Zr3Ta2Al (space group Cmmm) / PBEsol (remark: doubtful: the cell and its end members may not have kept one structure) / formation energy referenced to the Cmmm phases of Ta5Al and Zr5Al: 94.16 meV per atom